Relaxed structures from a DFT study of these cases:
- Sn on Zn's site with added H near the interface of amorphous Al2O3 on ZnO(11-20)
- Sn on Zn's site near the interface of amorphous Al2O3 on ZnO(11-20)

They can include metastable forms and reference structures, such as a clean host or a free molecule. Learned potentials proposed many of the starting structures, and made any amorphous part.

A periodic cell (Al50O139SnZn63), relaxed in r2SCAN:
253
Lattice="11.2082 0 0 0 10.4233 0 0 0 24.4161" pbc="T T T"
Zn 7.525 2.708 0.254
O 3.939 7.168 0.512
O 9.664 1.736 0.595
Zn 3.822 5.169 0.614
O 7.561 10.06 0.59
Zn 9.552 10.205 0.591
O 7.541 4.62 0.695
Zn 1.859 2.627 0.795
O 1.863 4.63 0.758
O 9.468 7.287 0.843
Zn 1.992 7.927 0.768
Zn 7.635 7.941 0.816
O 1.993 9.828 0.801
Zn 3.739 0.085 0.933
O 3.778 2.09 0.852
Zn 9.297 5.255 0.935
O 6.72 2.095 2.186
Zn 6.631 5.216 2.248
Zn 4.825 7.819 2.241
Zn 6.73 0.141 2.296
Zn 10.338 2.53 2.255
O 4.726 4.657 2.275
O 6.678 7.213 2.349
O 4.878 9.808 2.329
O 10.381 9.779 2.342
Zn 1.027 10.413 2.347
O 1.031 1.976 2.392
Zn 4.88 2.695 2.398
O 10.401 4.527 2.364
O 1.122 7.19 2.423
Zn 10.479 7.825 2.429
Zn 1.025 5.24 2.466
O 3.898 1.974 3.944
O 9.467 1.97 3.927
Zn 7.609 2.636 3.851
O 7.578 4.606 3.909
Zn 3.863 5.244 3.93
O 3.906 7.219 3.885
O 7.612 9.796 3.888
Zn 3.898 10.417 3.939
Zn 2.022 2.583 3.978
O 2.018 4.561 3.994
Zn 9.449 5.176 3.986
O 9.481 7.156 3.988
Zn 2.045 7.846 4.014
Zn 7.618 7.811 3.959
O 2.025 9.816 3.976
Zn 9.476 10.418 3.957
O 6.704 1.964 5.499
Zn 10.424 2.572 5.538
O 4.81 4.564 5.511
Zn 6.677 5.191 5.543
Zn 4.837 7.807 5.527
O 4.842 9.782 5.538
Zn 6.709 10.411 5.524
O 1.088 1.954 5.594
Zn 4.837 2.589 5.561
O 10.429 4.548 5.571
Zn 1.079 5.186 5.608
O 1.093 7.165 5.6
O 6.694 7.171 5.581
Zn 10.432 7.785 5.586
O 10.425 9.766 5.568
Zn 1.079 10.404 5.586
Zn 7.64 2.544 7.131
O 7.652 4.518 7.115
Zn 3.865 5.188 7.121
O 3.879 7.162 7.12
O 7.642 9.753 7.132
Zn 3.911 10.375 7.143
O 3.928 1.937 7.194
O 9.509 1.918 7.165
Zn 2.043 2.544 7.206
O 2.016 4.52 7.206
Zn 9.506 5.154 7.201
O 9.504 7.134 7.194
Zn 2.027 7.797 7.216
Zn 7.642 7.778 7.19
O 2.03 9.778 7.2
Zn 9.507 10.367 7.206
Zn 4.893 2.692 8.746
O 4.892 4.68 8.685
Zn 6.771 5.163 8.742
O 4.88 9.571 8.708
O 1.118 1.919 8.848
O 6.703 1.89 8.761
Zn 10.437 2.513 8.785
O 10.414 4.485 8.815
Zn 1.062 5.144 8.811
O 1.093 7.119 8.808
O 6.771 7.135 8.844
Zn 4.855 7.574 8.773
Zn 10.441 7.745 8.803
O 10.415 9.724 8.841
Zn 6.734 10.326 8.77
Zn 1.058 10.354 8.816
Sn 3.842 0.104 10.27
O 7.658 4.473 10.336
O 9.525 1.815 10.399
Zn 7.663 2.495 10.363
Zn 2.068 2.69 10.388
O 3.95 7.002 10.416
O 9.551 7.059 10.415
Zn 2.07 7.546 10.447
O 1.971 9.532 10.38
O 7.643 9.692 10.38
O 4.006 2.828 10.47
O 1.915 4.682 10.494
Zn 3.937 4.954 10.464
Zn 9.539 5.061 10.491
Zn 7.687 7.723 10.468
Zn 9.523 10.247 10.54
Zn 10.566 2.359 11.949
O 4.87 9.655 11.893
O 1.256 1.781 11.996
Zn 6.834 5.107 12.027
Zn 4.87 7.62 12.034
O 6.773 1.828 12.061
O 10.514 4.32 12.083
Zn 10.454 7.608 12.066
Zn 1.144 10.206 12.103
Zn 6.774 10.212 12.113
Zn 4.935 2.675 12.182
O 6.759 7.097 12.226
O 10.494 9.597 12.183
O 4.951 4.685 12.255
Zn 1.128 5.129 12.268
O 1.2 7.18 12.267
O 8.022 4.115 13.145
O 9.23 6.489 13.192
O 8.082 9.266 13.187
O 2.612 9.471 13.21
O 3.705 1.608 13.3
O 9.33 1.521 13.413
Al 7.776 2.432 13.432
O 2.499 4.164 13.357
Al 2.136 2.412 13.478
O 3.744 6.855 13.459
Al 4.124 10.33 13.517
Al 9.666 4.806 13.646
Al 7.878 7.564 13.576
Al 2.278 7.809 13.586
Al 3.972 5.098 13.746
Al 9.609 9.939 13.898
O 0.664 2.817 14.36
O 0.243 5.509 14.35
O 5.571 10.015 14.38
O 11.131 0.248 14.598
Al 10.443 1.938 14.838
O 6.823 1.991 14.834
O 9.966 8.323 14.796
O 4.909 4.154 14.909
O 9.568 3.675 15.065
Al 11.168 7.048 15.142
O 1.378 8.115 15.111
Al 1.311 4.285 15.342
O 7.547 7.34 15.329
Al 6.811 0.257 15.373
O 8.575 10.357 15.52
O 2.82 5.537 15.63
Al 1.022 9.86 15.724
O 2.486 0.328 15.781
O 2.466 3.025 16.041
Al 6.171 3.211 15.962
Al 3.8 4.117 16.337
O 6.876 4.862 16.26
O 5.003 7.703 16.327
Al 9.008 7.84 16.256
Al 6.352 6.543 16.427
O 10.157 1.809 16.602
O 10.31 6.672 16.631
Al 9.957 3.564 16.791
Al 3.162 1.512 16.92
O 0.328 4.387 16.87
O 4.702 2.645 16.976
Al 3.466 6.736 16.961
O 6.342 0.061 17.051
Al 9.461 0.191 17.097
O 11.099 9.731 17.208
O 7.309 2.753 17.357
O 4.528 5.358 17.51
Al 5.033 9.127 17.635
O 1.749 6.772 17.71
O 8.72 8.793 17.688
O 3.973 0.078 17.917
Al 7.425 4.583 17.931
Al 0.177 5.9 17.979
O 7.203 6.578 18.019
Al 7.013 1.264 18.222
O 9.194 4.44 18.158
O 3.873 7.895 18.391
O 2.146 1.573 18.504
O 8.668 0.74 18.622
O 2.781 4.137 18.923
Al 7.599 8.086 18.878
Al 11.109 9.032 18.862
Al 1.324 3.038 19.136
Al 4.505 4.485 19.074
O 10.699 7.305 19.123
Al 2.359 7.629 19.133
O 6.152 9.098 19.147
Al 2.838 0.118 19.233
O 6.266 4.17 19.248
O 1.636 9.222 19.311
O 10.859 2.385 19.368
O 0.387 4.749 19.409
Al 9.97 3.951 19.751
O 6.286 1.475 19.919
Al 9.678 1.262 20.091
O 10.387 9.949 20.195
O 8.645 2.779 20.323
Al 5.729 10.254 20.447
Al 6.971 3.129 20.53
O 2.191 6.638 20.494
O 8.166 7.731 20.503
Al 9.811 6.957 20.641
Al 2.327 4.801 20.694
O 3.928 10.287 20.686
O 4.195 4.725 20.817
O 1.74 3.049 20.914
O 9.477 5.232 20.915
O 6.882 4.379 21.819
O 11.037 7.636 21.77
O 6.651 9.653 21.837
O 1.383 0.154 22.035
O 10.138 1.171 21.979
Al 10.877 9.923 21.959
Al 5.294 5.082 22.126
O 5.463 6.844 22.145
Al 1.608 7.1 22.146
Al 7.109 7.787 22.116
Al 1.641 1.958 22.228
O 1.834 5.282 22.384
Al 3.141 10.109 22.354
Al 8.647 4.941 22.512
O 2.935 8.271 22.545
O 3.298 1.574 22.735
O 8.476 6.789 22.794
O 8.786 3.3 23.12
Al 10.116 2.26 23.381
Al 4.582 7.922 23.407
O 10.159 9.221 23.443
O 0.671 2.746 23.524
O 4.631 4.171 23.518
O 6.125 1.575 23.629
O 10.301 5.323 23.601
Al 10.22 7.363 23.556
O 4.52 9.809 23.583
Al 6.363 10.165 23.604
Al 4.554 2.396 23.678
Al 0.842 5.103 23.787
O 6.392 8.249 23.808
O 0.87 7 23.921

A periodic cell (Al50O139SnZn63), relaxed in r2SCAN:
253
Lattice="11.2082 0 0 0 10.4233 0 0 0 24.4161" pbc="T T T"
Zn 7.524 2.71 0.26
O 3.931 7.171 0.513
O 9.651 1.741 0.594
Zn 3.812 5.173 0.621
O 7.553 10.066 0.597
Zn 9.543 10.209 0.597
O 7.534 4.629 0.684
Zn 1.851 2.63 0.796
O 1.854 4.634 0.761
O 9.46 7.295 0.847
Zn 1.986 7.931 0.777
Zn 7.626 7.951 0.83
O 1.982 9.832 0.792
Zn 3.728 0.088 0.937
O 3.77 2.092 0.851
Zn 9.287 5.266 0.947
O 6.711 2.099 2.182
Zn 6.624 5.215 2.245
Zn 6.719 0.145 2.305
Zn 10.327 2.531 2.257
O 4.719 4.658 2.276
Zn 4.817 7.819 2.252
O 4.869 9.808 2.326
O 10.371 9.781 2.344
Zn 1.018 10.414 2.344
O 1.018 1.976 2.386
Zn 4.87 2.695 2.402
O 10.391 4.528 2.366
O 1.112 7.191 2.422
O 6.668 7.212 2.352
Zn 10.469 7.828 2.44
Zn 1.013 5.241 2.471
O 3.886 1.971 3.941
O 9.451 1.967 3.921
Zn 7.594 2.632 3.856
O 7.566 4.603 3.905
Zn 3.854 5.242 3.934
O 3.895 7.216 3.888
O 7.599 9.792 3.89
Zn 3.886 10.413 3.941
Zn 2.011 2.579 3.975
O 2.008 4.557 3.991
Zn 9.436 5.174 3.991
O 9.468 7.153 3.991
Zn 2.034 7.844 4.018
Zn 7.604 7.808 3.968
O 2.013 9.813 3.969
Zn 9.462 10.415 3.961
O 6.688 1.955 5.497
Zn 10.405 2.565 5.537
O 4.798 4.556 5.51
Zn 6.663 5.182 5.544
Zn 4.823 7.8 5.54
O 4.83 9.774 5.531
Zn 6.696 10.401 5.533
O 1.068 1.946 5.58
Zn 4.822 2.583 5.566
O 10.416 4.541 5.57
Zn 1.066 5.179 5.606
O 1.078 7.157 5.596
O 6.681 7.162 5.584
Zn 10.416 7.779 5.595
O 10.409 9.758 5.567
Zn 1.062 10.395 5.582
Zn 7.616 2.53 7.137
O 7.636 4.505 7.115
Zn 3.86 5.175 7.131
O 3.871 7.147 7.13
O 7.631 9.739 7.135
Zn 3.894 10.368 7.141
O 3.905 1.926 7.188
O 9.486 1.906 7.156
Zn 2.028 2.537 7.186
O 2.005 4.512 7.198
Zn 9.487 5.146 7.199
O 9.486 7.125 7.199
Zn 2.019 7.782 7.211
Zn 7.621 7.765 7.201
O 2.017 9.76 7.185
Zn 9.495 10.354 7.214
O 4.885 4.626 8.676
Zn 6.747 5.149 8.743
O 4.848 9.579 8.685
O 1.096 1.898 8.816
O 6.681 1.859 8.758
Zn 10.421 2.504 8.768
Zn 4.867 2.642 8.76
O 10.398 4.475 8.81
Zn 1.046 5.135 8.799
O 1.073 7.108 8.799
Zn 4.832 7.587 8.799
Zn 10.423 7.74 8.808
O 10.428 9.717 8.836
Zn 1.079 10.334 8.816
Zn 6.715 10.289 8.785
O 6.749 7.122 8.854
Zn 2.05 2.666 10.333
O 7.651 4.449 10.328
Sn 3.888 0.036 10.366
O 9.501 1.816 10.382
Zn 7.631 2.471 10.353
O 3.921 6.918 10.401
O 9.54 7.054 10.428
Zn 2.073 7.53 10.424
O 1.968 9.51 10.39
O 7.69 9.684 10.366
O 3.978 2.811 10.489
O 1.882 4.655 10.482
Zn 3.923 4.905 10.457
Zn 9.521 5.059 10.479
Zn 7.66 7.724 10.478
Zn 9.539 10.249 10.529
O 5.035 9.424 11.644
Zn 10.514 2.384 11.92
O 1.197 1.796 11.952
Zn 6.827 5.07 12.017
Zn 4.869 7.562 12.028
O 6.755 1.812 12.068
O 10.502 4.341 12.089
Zn 10.447 7.625 12.062
Zn 1.151 10.206 12.093
Zn 6.725 10.189 12.088
Zn 4.891 2.584 12.205
Zn 1.108 5.174 12.235
O 6.782 7.044 12.241
O 10.479 9.611 12.208
O 4.955 4.625 12.259
O 1.2 7.21 12.268
O 8.029 4.113 13.152
O 9.254 6.521 13.246
O 8.021 9.294 13.242
O 2.644 9.504 13.221
O 2.471 4.227 13.334
O 9.325 1.53 13.424
O 3.599 1.684 13.414
Al 7.761 2.429 13.425
Al 2.056 2.51 13.367
O 3.746 6.833 13.471
Al 7.864 7.567 13.579
Al 2.307 7.826 13.562
Al 9.666 4.822 13.658
Al 3.985 5.079 13.719
Al 9.588 9.968 13.906
Al 3.727 0.106 14.198
O 0.668 2.844 14.375
O 0.244 5.518 14.365
O 5.373 10.114 14.497
O 11.145 0.282 14.608
O 6.813 1.999 14.834
Al 10.437 1.971 14.839
O 9.984 8.375 14.825
O 4.889 4.162 14.929
O 9.568 3.691 15.079
Al 11.166 7.065 15.127
O 1.395 8.132 15.103
O 7.547 7.366 15.342
Al 6.762 0.259 15.37
Al 1.306 4.304 15.372
O 8.55 10.383 15.534
O 2.597 0.296 15.672
O 2.792 5.527 15.676
Al 1.012 9.85 15.702
Al 6.172 3.226 15.958
O 2.44 3.02 16.117
O 6.872 4.879 16.263
O 4.992 7.707 16.34
Al 9.014 7.858 16.261
Al 3.786 4.121 16.357
Al 6.352 6.56 16.429
O 10.163 1.824 16.605
O 10.319 6.693 16.629
Al 9.947 3.576 16.806
O 0.315 4.398 16.892
Al 3.18 1.548 16.962
O 4.708 2.636 16.973
Al 3.459 6.731 16.98
O 6.338 0.067 17.072
Al 9.463 0.211 17.094
O 11.139 9.763 17.205
O 7.309 2.771 17.357
O 4.529 5.36 17.526
Al 5.036 9.126 17.649
O 1.744 6.788 17.725
O 8.757 8.811 17.704
O 3.927 0.059 17.884
Al 7.42 4.598 17.937
Al 0.171 5.914 17.987
O 7.207 6.603 18.02
Al 7.02 1.28 18.223
O 9.188 4.458 18.17
O 3.876 7.896 18.412
O 2.132 1.561 18.499
O 8.673 0.756 18.621
O 2.787 4.129 18.93
Al 7.611 8.106 18.883
Al 11.1 9.034 18.857
Al 1.319 3.045 19.134
Al 4.505 4.503 19.096
O 10.692 7.308 19.129
Al 2.831 0.11 19.244
Al 2.358 7.633 19.15
O 6.154 9.107 19.156
O 6.264 4.181 19.257
O 1.628 9.222 19.32
O 10.855 2.396 19.363
O 0.392 4.758 19.422
Al 9.969 3.962 19.761
O 6.286 1.485 19.92
Al 9.68 1.27 20.094
O 10.385 9.956 20.188
O 8.645 2.787 20.325
Al 6.973 3.14 20.54
O 2.187 6.638 20.504
O 8.166 7.744 20.508
Al 5.737 10.265 20.458
Al 2.313 4.801 20.703
Al 9.806 6.966 20.653
O 3.932 10.293 20.68
O 4.186 4.735 20.832
O 1.736 3.043 20.911
O 9.476 5.241 20.925
O 6.879 4.389 21.826
O 11.036 7.656 21.771
O 6.655 9.662 21.845
O 1.383 0.153 22.028
O 10.139 1.172 21.975
Al 10.875 9.919 21.957
Al 5.291 5.089 22.138
O 5.462 6.85 22.149
Al 7.107 7.794 22.125
Al 1.635 1.957 22.23
Al 1.603 7.105 22.154
O 1.817 5.282 22.389
Al 3.139 10.113 22.357
Al 8.647 4.947 22.526
O 2.933 8.275 22.544
O 3.296 1.576 22.731
O 8.478 6.8 22.793
O 8.784 3.3 23.113
Al 10.111 2.259 23.38
Al 4.579 7.927 23.413
O 10.152 9.23 23.445
O 0.665 2.741 23.524
O 4.624 4.175 23.524
O 6.12 1.581 23.627
O 10.291 5.33 23.609
Al 10.213 7.374 23.565
O 4.517 9.813 23.583
Al 6.359 10.171 23.613
Al 4.549 2.4 23.681
Al 0.832 5.112 23.796
O 6.389 8.255 23.813
O 0.863 7.007 23.923

A periodic cell (Al50O139SnZn63, charge +1, net moment 1 μB), relaxed in r2SCAN:
253
Lattice="11.2082 0 0 0 10.4233 0 0 0 24.4161" pbc="T T T"
Zn 7.52 2.703 0.245
O 3.93 7.163 0.508
O 9.655 1.736 0.585
Zn 3.813 5.164 0.617
O 7.554 10.057 0.59
Zn 9.543 10.204 0.587
O 7.537 4.613 0.693
O 3.769 2.084 0.844
Zn 1.85 2.621 0.785
O 1.854 4.624 0.756
O 9.458 7.284 0.841
Zn 1.983 7.918 0.767
Zn 7.624 7.939 0.819
O 1.985 9.819 0.791
Zn 3.731 0.078 0.923
Zn 9.291 5.254 0.938
O 6.706 2.088 2.182
Zn 10.326 2.526 2.245
Zn 6.621 5.208 2.242
Zn 4.812 7.808 2.241
Zn 6.717 0.135 2.291
O 4.714 4.652 2.286
O 6.666 7.204 2.348
O 4.867 9.797 2.322
O 10.371 9.772 2.338
Zn 1.017 10.405 2.333
O 1.018 1.968 2.38
Zn 4.868 2.688 2.388
O 10.392 4.521 2.368
O 1.111 7.182 2.422
Zn 10.468 7.818 2.427
Zn 1.018 5.231 2.462
Zn 7.595 2.627 3.839
O 3.886 1.968 3.94
O 9.451 1.962 3.917
O 7.564 4.597 3.913
Zn 3.854 5.233 3.945
O 3.893 7.208 3.893
O 7.597 9.789 3.887
Zn 3.888 10.408 3.923
Zn 9.461 10.41 3.944
Zn 2.009 2.574 3.959
O 2.007 4.552 3.999
Zn 9.437 5.169 3.983
O 9.468 7.148 3.99
Zn 2.031 7.839 4.009
Zn 7.605 7.805 3.954
O 2.015 9.808 3.968
O 6.687 1.959 5.499
Zn 4.827 2.595 5.542
Zn 10.405 2.565 5.52
Zn 6.669 5.19 5.535
Zn 4.823 7.792 5.526
O 4.828 9.768 5.533
Zn 6.694 10.404 5.514
O 1.068 1.945 5.578
O 10.409 4.541 5.583
O 4.795 4.571 5.556
Zn 1.06 5.182 5.599
O 1.08 7.159 5.606
O 6.68 7.166 5.583
Zn 10.415 7.776 5.583
O 10.407 9.756 5.563
Zn 1.057 10.394 5.563
Zn 7.629 2.549 7.113
O 7.612 4.525 7.144
O 7.624 9.738 7.13
Zn 3.862 10.405 7.083
O 9.491 1.914 7.158
O 3.894 1.951 7.179
Zn 2.018 2.573 7.162
O 2.01 4.543 7.213
Zn 9.482 5.144 7.206
Zn 3.87 5.176 7.174
O 9.485 7.123 7.202
O 3.888 7.155 7.161
Zn 2.018 7.775 7.209
Zn 7.626 7.762 7.187
O 2.014 9.755 7.188
Zn 9.49 10.361 7.19
Zn 4.886 2.61 8.729
O 4.835 9.726 8.721
O 1.108 1.926 8.808
O 6.705 1.892 8.763
Zn 10.423 2.521 8.76
O 10.422 4.494 8.828
O 4.816 4.563 8.816
Zn 1.068 5.143 8.82
Zn 6.705 5.156 8.751
O 1.086 7.123 8.838
Zn 4.844 7.686 8.77
Zn 10.42 7.74 8.798
O 10.416 9.717 8.829
Zn 6.776 10.339 8.771
Zn 1.032 10.378 8.758
O 6.716 7.133 8.851
Zn 7.665 2.507 10.349
O 7.639 4.479 10.326
O 9.517 1.818 10.381
Zn 2.042 2.641 10.351
O 3.921 7.116 10.418
O 9.532 7.064 10.421
Zn 2.032 7.637 10.44
O 1.95 9.664 10.412
O 7.689 9.678 10.361
Sn 3.863 10.372 10.389
O 3.976 2.003 10.45
O 2.005 4.592 10.476
Zn 3.911 5.123 10.47
Zn 9.512 5.075 10.478
Zn 7.661 7.714 10.468
Zn 9.55 10.25 10.525
O 5.038 9.592 11.741
Zn 10.517 2.389 11.928
O 1.208 1.804 11.977
Zn 6.795 5.065 12.009
O 6.779 1.838 12.056
O 10.509 4.351 12.077
O 4.889 4.525 12.133
Zn 10.429 7.615 12.069
Zn 4.884 7.689 12.08
Zn 6.814 10.242 12.08
Zn 4.905 2.511 12.229
Zn 1.109 5.157 12.224
O 6.74 7.042 12.244
O 1.199 7.197 12.241
O 10.463 9.596 12.212
Zn 1.102 10.237 12.206
O 8.017 4.129 13.14
O 9.233 6.515 13.225
O 8.021 9.273 13.236
O 2.66 9.467 13.197
O 2.464 4.212 13.307
O 9.326 1.531 13.411
O 3.593 1.654 13.406
Al 7.776 2.445 13.435
Al 2.056 2.499 13.418
O 3.749 6.805 13.414
Al 7.846 7.551 13.583
Al 2.299 7.792 13.559
Al 9.664 4.825 13.659
Al 3.981 5.05 13.662
Al 9.576 9.946 13.924
Al 3.731 0.076 14.201
O 0.639 2.855 14.369
O 0.234 5.525 14.357
O 5.371 10.09 14.515
O 11.154 0.269 14.582
O 6.801 1.992 14.813
Al 10.425 1.961 14.837
O 9.967 8.356 14.839
O 4.9 4.164 14.867
O 9.547 3.683 15.073
Al 11.162 7.061 15.148
O 1.389 8.127 15.088
O 7.527 7.343 15.335
Al 6.758 0.258 15.375
Al 1.291 4.307 15.377
O 8.55 10.395 15.514
O 2.587 0.287 15.648
O 2.781 5.527 15.653
Al 1.004 9.843 15.709
Al 6.18 3.216 15.95
O 2.453 3.011 16.047
Al 3.793 4.123 16.311
O 6.862 4.866 16.254
O 4.975 7.704 16.32
Al 8.989 7.812 16.274
Al 6.323 6.543 16.429
O 10.162 1.807 16.595
O 10.307 6.666 16.633
Al 9.94 3.559 16.806
Al 3.182 1.546 16.939
O 4.705 2.638 16.927
O 0.313 4.381 16.89
Al 3.45 6.729 16.972
O 6.341 0.068 17.072
Al 9.452 0.19 17.093
O 11.134 9.751 17.197
O 7.315 2.758 17.342
O 4.535 5.356 17.49
Al 5.032 9.121 17.642
O 1.737 6.787 17.712
O 8.741 8.809 17.684
O 3.92 0.055 17.858
Al 7.421 4.59 17.927
Al 0.168 5.905 17.995
O 7.21 6.602 18
Al 7.025 1.275 18.226
O 9.187 4.452 18.163
O 3.876 7.885 18.402
O 2.131 1.566 18.466
O 8.675 0.746 18.617
O 2.787 4.131 18.901
Al 7.603 8.104 18.878
Al 11.105 9.03 18.859
Al 1.319 3.043 19.122
Al 4.502 4.507 19.077
O 10.688 7.305 19.122
Al 2.358 7.632 19.143
O 6.146 9.103 19.146
Al 2.83 0.116 19.228
O 6.26 4.173 19.237
O 1.633 9.223 19.303
O 10.854 2.391 19.352
O 0.392 4.751 19.418
Al 9.967 3.955 19.758
O 6.283 1.481 19.912
Al 9.682 1.265 20.092
O 10.386 9.951 20.183
O 8.64 2.781 20.313
Al 6.968 3.137 20.532
O 2.181 6.634 20.493
O 8.162 7.739 20.497
Al 5.734 10.261 20.453
Al 2.314 4.798 20.693
Al 9.801 6.963 20.65
O 3.927 10.294 20.664
O 4.184 4.735 20.813
O 1.748 3.035 20.892
O 9.474 5.236 20.915
O 6.874 4.387 21.813
O 11.035 7.65 21.765
O 6.652 9.656 21.836
O 1.381 0.151 22.019
O 10.139 1.169 21.967
Al 10.876 9.915 21.954
Al 5.285 5.085 22.127
O 5.457 6.846 22.14
Al 1.601 7.097 22.148
Al 7.103 7.788 22.117
Al 1.637 1.956 22.219
Al 3.137 10.108 22.346
O 1.818 5.274 22.378
Al 8.645 4.942 22.515
O 2.93 8.27 22.535
O 3.295 1.571 22.724
O 8.478 6.795 22.783
O 8.777 3.294 23.103
Al 10.109 2.259 23.371
Al 4.576 7.921 23.405
O 10.155 9.223 23.442
O 0.664 2.75 23.509
O 4.622 4.171 23.516
O 6.119 1.574 23.623
O 10.289 5.319 23.601
Al 10.214 7.366 23.558
O 4.515 9.807 23.573
Al 6.358 10.164 23.604
Al 4.548 2.394 23.673
Al 0.831 5.092 23.783
O 6.386 8.248 23.806
O 0.862 6.993 23.917
